First-principles data

Formula  Case  Theory  Remark  Result
amorphous SiO2 with one OH group to six Si (modelled as Si36O75H6)  reaction Si-O + HBr → Si-Br + H-O of one molecule with one Si-O bond, at one 1.61 Å bond picked as typical, with the attacked Si bonded to 4 O, and the leaving O to 2 Si at an angle of 170° to the bond  transition-state theory on r2SCAN+rVV10  not checked against measurements; the glass is a bond-switching model; rough, as the saddle's unstable mode wasn't resolved; the attacked bond doesn't fully break; a higher saddle may lie on the way; no tunnelling or back reaction  log10 of the prefactor in s⁻¹ (including the zero-point term, 900 °C) 11.3
a-CaMgSi<sub>2</sub>O<sub>6</sub>  reaction Si-O + HF → Si-F + H-O of one molecule with one Si-O bond, at a representative 1.67 Å Si–O bond, with the attacked Si coordinated by 4 O, and the leaving O by 2 Si and 1 Ca at 88° and 111° to that bond  transition-state theory on r2SCAN+rVV10  not checked against measurements; a learned potential made the glass; other bonds change too; includes the molecule's move from another atom, where it may react more easily; rough, as the saddle's unstable mode wasn't resolved; no tunnelling or back reaction  log10 of the prefactor in s⁻¹ (including the zero-point term, 25 °C) 12.0; log10 of the prefactor in s⁻¹ (including the zero-point term, 400 °C) 12.4; log10 of the prefactor in s⁻¹ (including the zero-point term, 900 °C) 12.6
SiOCN glass (H atomic fraction 11%, model stoichiometry Si<sub>40</sub>O<sub>40</sub>N<sub>18</sub>C<sub>10</sub>H<sub>14</sub>)  reaction Si-C + H2S → Si-SH + H-C of one molecule with one Si-C bond, at a representative 1.88 Å Si–C bond, attacked Si coordinated by 2 O, 1 N and 1 C, leaving C by 2 H and 2 Si at 106°, 106° and 129° to the bond  transition-state theory on r2SCAN+rVV10  not checked against measurements; the glass is a bond-switching model; no tunnelling or back reaction  log10 of the prefactor in s⁻¹ (including the zero-point term, 25 °C) 14.6; log10 of the rate constant in s⁻¹ (once the molecule is beside the bond, 400 °C) -1.1; log10 of the rate per bond in s⁻¹ (in equilibrium with the gas at 1 bar, 400 °C) -13.1; log10 of the prefactor in s⁻¹ (including the zero-point term, 400 °C) 13.7; log10 of the rate constant in s⁻¹ (once the molecule is beside the bond, 900 °C) 4.9; log10 of the rate per bond in s⁻¹ (in equilibrium with the gas at 1 bar, 900 °C) -5.2
hydrogenated amorphous SiC with 42 atomic percent hydrogen (simulated as Si<sub>40</sub>C<sub>44</sub>H<sub>60</sub>)  reaction Si-H + H2S → Si-SH + H2 of one molecule with one Si-H bond, one typical 1.49 Å Si–H bond, bonded neighbours: 2 H and 2 C for the target Si, 1 Si for the outgoing H  transition-state theory on r2SCAN+rVV10  not checked against measurements; the glass is a bond-switching model; no tunnelling or back reaction  log10 of the prefactor in s⁻¹ (including the zero-point term, 900 °C) 12.7
a-La<sub>2</sub>Si<sub>2</sub>O<sub>7</sub>  reaction Si-O + H2 → Si-H + H-O of one molecule with one Si-O bond, at a representative 1.63 Å Si–O bond, with the attacked Si coordinated by 4 O, and the leaving O by 1 Si and 2 La at 103° and 134° to that bond  transition-state theory on r2SCAN+rVV10  not checked against measurements; a learned potential made the glass; other bonds change too; the highest of 2 saddles; includes the molecule's move from another atom, where it may react more easily; no tunnelling or back reaction  log10 of the prefactor in s⁻¹ (including the zero-point term, 25 °C) 12.7; log10 of the prefactor in s⁻¹ (including the zero-point term, 400 °C) 12.7; log10 of the prefactor in s⁻¹ (including the zero-point term, 900 °C) 12.6
a-As<sub>2</sub>Se<sub>3</sub>  reaction Se-Se + H2O → Se-OH + H-Se of one molecule with one Se-Se bond, bond length 2.36 Å at one typical site, Se under attack bonded to 1 Se and 1 As, leaving Se to 1 Se and 1 As, inclined 108° to the bond  transition-state theory on r2SCAN+rVV10  not checked against measurements; a learned potential made the glass; the highest of 2 saddles; no tunnelling or back reaction  log10 of the prefactor in s⁻¹ (including the zero-point term, 900 °C) 12.3
low-density SiO<sub>2</sub> glass  reaction Si-O + NH3 → Si-NH2 + H-O of one molecule with one Si-O bond, one 1.63 Å bond screened for low saddle-point and product energies, nearest neighbours 4 O for the attacked Si and 2 Si for the leaving O, whose bond angle is 160°  transition-state theory on r2SCAN+rVV10  not checked against measurements; the glass is a bond-switching model; no tunnelling or back reaction  log10 of the prefactor in s⁻¹ (including the zero-point term, 25 °C) 13.9; log10 of the rate constant in s⁻¹ (once the molecule is beside the bond, 400 °C) 2.6; log10 of the rate per bond in s⁻¹ (in equilibrium with the gas at 1 bar, 400 °C) 0.1; log10 of the prefactor in s⁻¹ (including the zero-point term, 400 °C) 13.2; log10 of the rate constant in s⁻¹ (once the molecule is beside the bond, 900 °C) 7.0; log10 of the rate per bond in s⁻¹ (in equilibrium with the gas at 1 bar, 900 °C) 2.2